DFT results

Compound; Space group; System; Theory; Remark; Result
(010)-oriented NbTaHfC₃ surface; Imm2; film 4.5 angstroms in thickness; PBEsol; -; E_surf 2.0 J m-2
Li2MgAg4Zn; R-3m; (10-10) surface, 6.6 Å film; r2SCAN; doubtful: it includes the strain energy of another functional's geometry; E_surf 0.9 J m-2
ScInN2; C2/m; -; PBEsol; -; volume 12 Å³ per atom
(112̄0)-oriented SiGe surface; R3̄m; H-passivated thin film, t = 5.9 Å; rSCAN; -; calculated minimum direct band gap 1.734 eV
LaAlO3; Imma; neutral Al vacancy, 40-atom cell, from the pure elements; MACE-MPA-0 (machine-learned potential); -; defect formation energy 11.0 eV
BiSbTe₂; P3m1; -; PBE+D3(BJ); -; "a 4.360 Å; unit-cell parameter c 23.58 Å"
Ge₃C; P6₃mc; neutral germanium vacancy (V_{Ge}) (next to 3 C), 32-atom cell, Ge-rich growth conditions; MACE-MPA-0 (machine-learned potential); -; defect formation energy 0.2 eV
Mo₃WN₂; Pmm2; neutral tungsten vacancy (V_{W}) (site 1 of 2), 24-atom supercell; r2SCAN; -; DOS near EF (about ±0.4 eV) 0.503 states/eV per atom